bare TiSi2 (001) substrate (C54 phase), C atom (bonded to H, O and 2 C; one of 4 alike) of intact adsorbed Ti(OiPr)4, coverage = 0.64/nm2 | RPBE ΔSCF on r2SCAN+rVV10 geometries (remark: its lab check passed, but had no case like this; the thin slab distorts; the surface is metastable, as it has a lower form) | EB(C 1s) (EF = 0, calibrated to one experimental line): 286.36 eV
Si(100)-2×1 surface saturated with H–Si–Si–OH dimers, all oriented the same way within a row, C atom (in C2H6Ga; bonded to 3 H and Ga; one of 2 alike) of the adsorbed product of the step O-H* + GaMe3 → O-GaMe2* + CH4, coverage = 0.85/nm2 | HSE06 ΔSCF on r2SCAN+rVV10 geometries (remark: its lab check passed, but had no case like this; the surface is metastable, as it has a lower form; the product may have lower forms) | C 1s core ionization energy (relative to the vacuum level of the surface with no adsorbate, calibrated using one experimental peak): 288.36 eV
Al2O3 (amorphous, 7.2 surface OH per nm²), C atom (in C16H41HfN4; bonded to 3 H and C; one of 8 alike) of reacted Hf(NEt2)4 (turned into C16H41HfN4 (with H from the slab, on O)), coverage = 0.45/nm2 | r2SCAN ΔSCF on r2SCAN+rVV10 geometries (remark: its lab check passed, but had no case like this; one small patch, and a learned potential made the glass; the surface is metastable, as it has a lower form; other products may be lower) | C 1s core ionization energy (relative to the vacuum level of the surface with no adsorbate, calibrated using one experimental peak): 289.85 eV
bare Al(111) surface, C atom (in CH3; bonded to 3 H, and to Al of the surface) of the adsorbed product of the step AlMe2(OiPr) → AlMe(OiPr)* + Me*, coverage = 0.91/nm2 | RPBE ΔSCF on r2SCAN+rVV10 geometries (remark: its lab check passed, but had no case like this; the product may have lower forms) | EB(C 1s) (EF = 0, calibrated to one experimental line): 283.22 eV